{"formula": "Mn_Al at the Σ5 (310)[001] STGB of CsCl-type RuAl", "case": "substitutional at an Al site 2.6 Å from the GB plane, one solute per 0.84 nm²", "xc": "DFT (r2SCAN)", "remark": "not checked against measurements", "bulk-to-segregation-site energy difference for the solute, substitutional in bulk RuAl as reference (negative = exothermic segregation) [eV]": 0.23}